Simulation summary

With vdW-DF-cx, we obtain for an As(S) center (next to 1 Hf and 2 Zr) in ordered Hf₀.₅Zr₀.₅S₂ in No. 10 (biaxial ε∥ = +2% in (100) (parent hex. {0001}), 1/16 substitution) (remark: doubtful: it includes the strain energy of another functional's geometry) a ΔE_sub of 2.74 eV. Calculations on the (111) face of vacancy-ordered double perovskite Rb₂PdCl₆ (11.4 Å thick) with PBEsol yield an avg. NN distance rNN of 2.561 Å, a film thickness measured between the outermost atomic centers of 8.388 Å and a shortest interatomic distance d_min of 2.316 Å. With r2SCAN+rVV10, we obtain for the (100) surface of CeCo2Si2 in I4/mmm (3.9 Å film) an E_surf of 2.07 J/m^2. Calculations on TaSiC₂ in No. 156 with PET-OMAD-S (machine-learned potential) yield a single-crystal elastic constant C44 of 52.13 GPa and a VRH Poisson's ratio of 0.317.